HSE06 run on ZnO, vacancy–Sn defect pair (V_Zn–Sn_Zn), charge +2, spin 1, about Cs symmetry, nucleus: O with 4 Zn at 1.95 to 1.99 Å, 3.0 Å from the atom with the most spin, mean of 2 alike finished: site-projected net spin of p character (PAW sphere) = 0.033 electrons
HSE06 run on beta-Si3N4, Ti interstitial (Ti_i), charge 0, spin 1, about Ci symmetry, nucleus: N with 3 Si at 1.73 to 1.74 Å, 3.29 Å from the atom with the most spin, mean of 2 alike (remark: this charge is never the stable one) finished: site-projected net spin of p character (PAW sphere) = 0.006 electrons